DFT results

[r2SCAN+rVV10] rearranged form of bare monoclinic ZrO2(001), after replacing 2.8 O per nm² by S, reaction O(surface) + 1/2 S2(g) → S(surface) + 1/2 O2(g), 1.07 nm² surface cell (remark: not checked against measurements): integral reaction energy at this coverage, averaged from zero coverage = 1.37 eV
[RPBE//r2SCAN+rVV10] initially unpassivated gold (100) surface with chlorine adsorbed to an areal density of 17.8 atoms/nm², reaction Cl(g) → Cl(surface), 1.34 nm² surface cell (remark: r2SCAN+rVV10 missed its lab check; a lower structure may exist; a rebuilt layer, which a real surface needn't reach): integral reaction energy at this coverage, averaged from zero coverage = -1.68 eV
[rev-vdW-DF2//r2SCAN+rVV10] initially unpassivated niobium (110) surface with sulfur adsorbed to an areal density of 4.3 atoms/nm², reaction S(g) → S(surface), 0.92 nm² surface cell (remark: r2SCAN+rVV10 missed its lab check): integral reaction energy at this coverage, averaged from zero coverage = -6.60 eV
[r2SCAN+rVV10] initially bare β-Si3N4(10-10), after replacing 1.5 N per nm² by 3 Br each, reaction N(surface) + 3/2 Br2(g) → 3 Br(surface) + 1/2 N2(g), 1.32 nm² cell (remark: not checked against measurements; a rebuilt layer, which a real surface needn't reach): integral reaction energy at this coverage, averaged from zero coverage = -6.09 eV
[r2SCAN+rVV10] 8.8 O per nm² adsorbed on fully H-capped Ge(110) (one H on every topmost Ge), reaction H2O(g) → O(surface) + H2(g), 1.36 nm² surface cell (remark: this method missed its lab check on metals): integral reaction energy at this coverage, averaged from zero coverage = -0.26 eV
[RPBE//r2SCAN+rVV10] initially unpassivated molybdenum (211) surface with nitrogen adsorbed to an areal density of 4.1 atoms/nm², reaction 1/2 N2(g) → N(surface), 0.97 nm² surface cell (remark: r2SCAN+rVV10 missed its lab check; a rebuilt layer, which a real surface needn't reach; r2SCAN+rVV10's magnetism here may be an artefact): integral reaction energy at this coverage, averaged from zero coverage = -1.18 eV, mean reaction energy between 2.1 nm⁻² and this coverage = -1.25 eV
[RPBE//r2SCAN+rVV10] F-covered GaAs(110) at a coverage of 5.9 F atoms/nm², starting from the clean surface, reaction 1/2 F2(g) → F(surface), 1.35 nm² surface cell (remark: r2SCAN+rVV10 missed its lab check on metals; a rebuilt layer, which a real surface needn't reach): integral reaction energy at this coverage, averaged from zero coverage = -3.21 eV, mean reaction energy between 4.4 nm⁻² and this coverage = -3.58 eV
[rev-vdW-DF2//r2SCAN+rVV10] (10-10) surface of AlN, capped with one OH per top-layer Al and one H per top-layer N, in which 6.5 OH per nm² have been replaced by Br, reaction OH(surface) + 1/2 Br2(g) → Br(surface) + 1/2 O2(g) + 1/2 H2(g), 0.93 nm² surface cell (remark: not checked against measurements; the starting surface has a lower form): integral reaction energy at this coverage, averaged from zero coverage = 2.15 eV
[RPBE//r2SCAN+rVV10] initially unpassivated tungsten (110) surface with iodine adsorbed to an areal density of 3.5 atoms/nm², reaction HI(g) → I(surface) + 1/2 H2(g), 0.85 nm² surface cell (remark: r2SCAN+rVV10 missed its lab check): integral reaction energy at this coverage, averaged from zero coverage = -1.89 eV
[rev-vdW-DF2//r2SCAN+rVV10] initially bare cubic TaN(100) with 5.2 N per nm² removed and 3 Cl put in place of each, reaction N(surface) + 3/2 Cl2(g) → 3 Cl(surface) + 1/2 N2(g), 0.77 nm² surface cell (remark: not checked against measurements; a rebuilt layer, which a real surface needn't reach; r2SCAN+rVV10's magnetism here may be an artefact; the slab may be too thin; the starting surface has a lower form): integral reaction energy at this coverage, averaged from zero coverage = -4.61 eV
[rev-vdW-DF2//r2SCAN+rVV10] I-adsorbed Si(100) (θ = 5.1 I/nm², clean starting surface: p(2×2), buckled dimers), reaction HI(g) → I(surface) + 1/2 H2(g), 1.18 nm² surface cell (remark: r2SCAN+rVV10 missed its lab check on metals): integral reaction energy at this coverage, averaged from zero coverage = -1.80 eV
[rev-vdW-DF2//r2SCAN+rVV10] initially bare Cu(100), after adsorbing 23.7 F per nm², reaction 1/2 F2(g) → F(surface), 1.01 nm² cell (remark: r2SCAN+rVV10 missed its lab check; a rebuilt layer, which a real surface needn't reach): integral reaction energy at this coverage, averaged from zero coverage = -2.51 eV, mean reaction energy between 15.8 nm⁻² and this coverage = -2.29 eV
[RPBE//r2SCAN+rVV10] initially unpassivated aluminum (100) surface with bromine adsorbed to an areal density of 3.1 atoms/nm², reaction Br(g) → Br(surface), 1.27 nm² surface cell (remark: r2SCAN+rVV10 missed its lab check; a rebuilt layer, which a real surface needn't reach): integral reaction energy at this coverage, averaged from zero coverage = -2.73 eV
[rev-vdW-DF2//r2SCAN+rVV10] Cl-covered GaN(10-10) at a coverage of 2.0 Cl atoms/nm², starting from the clean surface, reaction Cl(g) → Cl(surface), 0.99 nm² surface cell (remark: not checked against measurements): integral reaction energy at this coverage, averaged from zero coverage = -2.78 eV
[r2SCAN+rVV10] initially unpassivated rhodium (111) surface with oxygen adsorbed to an areal density of 16.1 atoms/nm², reaction H2O(g) → O(surface) + H2(g), 0.75 nm² surface cell (remark: this method missed its lab check; r2SCAN+rVV10's magnetism here may be an artefact): integral reaction energy at this coverage, averaged from zero coverage = 0.98 eV
[r2SCAN+rVV10] initially bare 4H-SiC(11-20) after adsorption of 7.5 I per nm², reaction 1/2 I2(g) → I(surface), 1.07 nm² surface cell (remark: this method missed its lab check on metals): integral reaction energy at this coverage, averaged from zero coverage = -1.18 eV, mean reaction energy between 3.7 nm⁻² and this coverage = -0.79 eV
[RPBE//r2SCAN+rVV10] initially unpassivated ruthenium (10-10) surface with nitrogen adsorbed to an areal density of 13.1 atoms/nm², reaction NH3(g) → N(surface) + 3/2 H2(g), 0.92 nm² surface cell (remark: r2SCAN+rVV10 missed its lab check; a rebuilt layer, which a real surface needn't reach; r2SCAN+rVV10's magnetism here may be an artefact): integral reaction energy at this coverage, averaged from zero coverage = 0.94 eV
[HSE06//r2SCAN+rVV10] hydrogen-terminated diamond(100) (2×1), a single H on every dimer atom, after 1.0 HCl per nm² have adsorbed, reaction HCl(g) → HCl(surface, split or whole), 1.01 nm² surface cell (remark: r2SCAN+rVV10 missed its lab check on metals; a rebuilt layer, which a real surface needn't reach): integral reaction energy at this coverage, averaged from zero coverage = 1.31 eV
[r2SCAN+rVV10] rearranged form of α-cristobalite SiO2(101) with NH2, after replacing 2.5 NH2 per nm² by F, reaction NH2(surface) + 1/2 F2(g) → F(surface) + 1/2 N2(g) + H2(g), 1.63 nm² cell (remark: not checked against measurements; the surface is metastable, as it has a lower form): integral reaction energy at this coverage, averaged from zero coverage = -2.66 eV
[rev-vdW-DF2//r2SCAN+rVV10] initially bare CoSi2(111), ending in a Si-Co-Si trilayer, after adsorbing 12.8 N per nm², reaction N(g) → N(surface), 1.10 nm² cell (remark: not checked against measurements; a rebuilt layer, which a real surface needn't reach): integral reaction energy at this coverage, averaged from zero coverage = -6.42 eV
[r2SCAN+rVV10] rearranged form of fluorinated hexagonal La2O3(0001), with F, after adsorbing 5.0 HF per nm², reaction HF(g) → HF(surface, split or whole), 1.20 nm² surface cell (remark: not checked against measurements; a rebuilt layer, which a real surface needn't reach): integral reaction energy at this coverage, averaged from zero coverage = -1.78 eV, mean reaction energy between 3.3 nm⁻² and this coverage = -2.06 eV
[rev-vdW-DF2//r2SCAN+rVV10] initially unpassivated palladium (111) surface with chlorine adsorbed to an areal density of 11.4 atoms/nm², reaction 1/2 Cl2(g) → Cl(surface), 0.79 nm² surface cell (remark: r2SCAN+rVV10 missed its lab check; a rebuilt layer, which a real surface needn't reach; its electronic state is in doubt; r2SCAN+rVV10's magnetism here may be an artefact): integral reaction energy at this coverage, averaged from zero coverage = -1.25 eV, mean reaction energy between 7.6 nm⁻² and this coverage = -0.84 eV
[r2SCAN+rVV10] initially unpassivated silver (111) surface with nitrogen adsorbed to an areal density of 6.9 atoms/nm², reaction N(g) → N(surface), 0.86 nm² surface cell (remark: this method missed its lab check; a rebuilt layer, which a real surface needn't reach): integral reaction energy at this coverage, averaged from zero coverage = -2.36 eV
[RPBE//r2SCAN+rVV10] α-Al2O3(0001) (initially bare) after replacement of 5.1 O/nm² with 2 F per O, reaction O(surface) + 2 HF(g) → 2 F(surface) + H2O(g), 1.37 nm² surface cell (remark: not checked against measurements): mean reaction energy between 2.9 nm⁻² and this coverage = -2.04 eV
[HSE06//r2SCAN+rVV10] initially bare tetragonal SrTiO3(001), SrO-ended, after replacing 7.4 O per nm² by S, reaction O(surface) + H2S(g) → S(surface) + H2O(g), 1.21 nm² surface cell (remark: not checked against measurements; a rebuilt layer, which a real surface needn't reach): integral reaction energy at this coverage, averaged from zero coverage = -0.31 eV, mean reaction energy between 5.0 nm⁻² and this coverage = 0.71 eV
[rev-vdW-DF2//r2SCAN+rVV10] previously adsorbate-free (110) face of rutile-structure SnO2 in which 2 fluorine atoms take the place of each of 2.3 oxygen atoms per nm², reaction O(surface) + F2(g) → 2 F(surface) + 1/2 O2(g), 1.29 nm² surface cell (remark: not checked against measurements; sensitive to the slab's thickness): integral reaction energy at this coverage, averaged from zero coverage = -4.75 eV
[r2SCAN+rVV10] O-covered ZrN(100) at a coverage of 1.2 O atoms/nm², starting from the clean surface, reaction 1/2 O2(g) → O(surface), 0.84 nm² surface cell (remark: not checked against measurements; a rebuilt layer, which a real surface needn't reach): integral reaction energy at this coverage, averaged from zero coverage = -3.63 eV
[r2SCAN+rVV10] TiO2(001) (anatase, initially bare) after HBr adsorption to a surface coverage of 5.5 per square nanometer, reaction HBr(g) → HBr(surface, split or whole), 1.28 nm² surface cell (remark: not checked against measurements; a rebuilt layer, which a real surface needn't reach; the starting surface has a lower form): integral reaction energy at this coverage, averaged from zero coverage = -1.57 eV, mean reaction energy between 3.1 nm⁻² and this coverage = -1.04 eV
[RPBE//r2SCAN+rVV10] Si0.5Ge0.5(100) with 6.5 O atoms per nm² adsorbed onto its 2×1 phase of doubly H-occupied dimers (one H on each atom), reaction H2O(g) → O(surface) + H2(g), 1.23 nm² surface cell (remark: r2SCAN+rVV10 missed its lab check on metals; a rebuilt layer, which a real surface needn't reach; one random arrangement of the alloy): integral reaction energy at this coverage, averaged from zero coverage = -1.00 eV